Simulation summary

When ordered RuAl₀.₂₅Ga₀.₇₅ [Im-3m, cubic] is calculated with r2SCAN meta-GGA, the heat of formation is -0.43 eV/atom. When Cd5SSeTe3 [R3m] is calculated with MACE-MPA-0 (machine-learned potential), the heat of formation is -0.52 eV/atom. We ran r2SCAN meta-GGA on RhPt₃B₄ [C222, orthorhombic] and found that its heat of formation is -0.19 eV/atom. We ran revTPSS on ordered LaAgSb₀.₅P₀.₅ [P-6m2, hexagonal] (remark: doubtful: it includes the strain energy of another functional's geometry) and found that its heat of formation is -0.76 eV/atom. We ran DFT (PBEsol) on RhPt₅ [C2/m, monoclinic] and found that its heat of formation is 0.00 eV/atom. When HgP₂ [C2/m, monoclinic] is calculated with rev-vdW-DF2, the heat of formation is 0.34 eV/atom. When ordered Ge₀.₅SiSn₀.₅C [P3m1, trigonal] is calculated with r2SCAN-L, the heat of formation is 0.46 eV/atom. When MgLaNi₂P₂ [P-3m1, trigonal] is calculated with PET-OMat-S (machine-learned potential), the heat of formation is -0.90 eV/atom. We ran PET-OMat-S (machine-learned potential) on CuNiSn₄ [R-3m, rhombohedral] and found that its heat of formation is -0.08 eV/atom. We ran SCAN on InB₃Sb₄ [P-4m2, tetragonal] (remark: doubtful: it includes the strain energy of another functional's geometry) and found that its heat of formation is 0.42 eV/atom. We ran DFT-LDA on In4BAs5 [R3m] (remark: doubtful: it includes the strain energy of another functional's geometry) and found that its heat of formation is 0.05 eV/atom. When Fe₉SnSi₂ [Immm, orthorhombic] is calculated with DFT (PBEsol), the heat of formation is -0.21 eV/atom. When ordered Hg₀.₂₅Zn₀.₇₅Se₀.₂₅Te₀.₇₅ [Amm2, orthorhombic] is calculated with PET-MAD-S 1.6 (machine-learned potential), the heat of formation is -0.51 eV/atom. When AgSn₂ [R-3m, rhombohedral] is calculated with MACE-MPA-0 (machine-learned potential) (remark: doubtful), the heat of formation is 0.02 eV/atom. When CuZrP₂ [P4/nmm, tetragonal] is calculated with HSE06 hybrid DFT (remark: doubtful: it includes the strain energy of another functional's geometry), the heat of formation is -0.88 eV/atom. When ordered Sn₀.₄₃₇₅Ge₀.₃₇₅Si₀.₁₈₇₅ [Pm, monoclinic] is calculated with optB88-vdW (remark: doubtful: it includes the strain energy of another functional's geometry), the heat of formation is 0.10 eV/atom. When ordered Mg₀.₂Hg₀.₈S₀.₆Te₀.₄ [I-4m2, tetragonal] is calculated with DFT (PBEsol), the heat of formation is -0.29 eV/atom. We ran DFT-LDA on Au₂Ga [P6₃/mmc, hexagonal] and found that its heat of formation is -0.13 eV/atom. We ran HSE06 hybrid DFT on TaCuGaAl [Pmmm] and found that its heat of formation is -0.28 eV/atom. When CoCuAl₄ [R-3m, rhombohedral] is calculated with DFT (PBEsol), the heat of formation is -0.25 eV/atom. We ran r2SCAN meta-GGA on TaZnRhAl [F-43m] and found that its heat of formation is -0.37 eV/atom. We ran DFT (PBEsol) on Y₄FeRuNi₂ [I4/mmm, tetragonal] and found that its heat of formation is -0.21 eV/atom. We ran DFT (PBEsol) on In₂Al₂N₃As [Pmm2, orthorhombic] and found that its heat of formation is -0.40 eV/atom. We ran r2SCAN+SOC on In2AlGaSe4 [I-42m] and found that its heat of formation is -0.74 eV/atom. When LaCuPdAu [Pmmm, orthorhombic] is calculated with TPSS, the heat of formation is -0.29 eV/atom. When Si₂Sn [P4/nmm, tetragonal] is calculated with HSE06 hybrid DFT (remark: doubtful: it includes the strain energy of another functional's geometry), the heat of formation is 0.35 eV/atom. We ran HSE06 hybrid DFT on K₂CdSiTe₄ [I-42m, tetragonal] and found that its heat of formation is -0.72 eV/atom. When CsIrS2 [R-3m] is calculated with r2SCAN meta-GGA, the heat of formation is -0.81 eV/atom. We ran DFT-LDA on HfTa₃CN₃ [Pm-3m, cubic] and found that its heat of formation is -1.37 eV/atom. When BaLaCoS₄ [I4mm, tetragonal] is calculated with r2SCAN meta-GGA, the heat of formation is -1.69 eV/atom. We ran r2SCAN meta-GGA on Mn₂OsAl₃ [P4/mmm, tetragonal] (remark: doubtful) and found that its heat of formation is -0.37 eV/atom. We ran PET-MAD-S 1.6+D3(BJ) (machine-learned potential) on SrYAgSe₃ [Cmcm, orthorhombic] and found that its heat of formation is -1.78 eV/atom.